DFT results

| Crystal | Case | Theory | Remark | net Bader charge of the indium atom under attack [e] | net atomic charge of the leaving O from Bader analysis [e] | AIM charge on the oxygen atom from the reactant molecule [e] | Transferred-H Bader charge [e] |
|---|---|---|---|---|---|---|---|
| amorphous-phase InGaZnO4 | reaction In-O + H2O → In-OH + H-O of one molecule with one In-O bond, at one 2.27 Å bond picked as typical, with the attacked In bonded to 6 O, and the leaving O to 2 Ga, 1 Zn and 1 In at angles of 95°, 96° and 96° to the bond, in the product | r²SCAN+rVV10 | a learned potential made the glass; other bonds change too; the attacked bond doesn't fully break | 1.97 | -1.34 | -1.27 | 0.62 |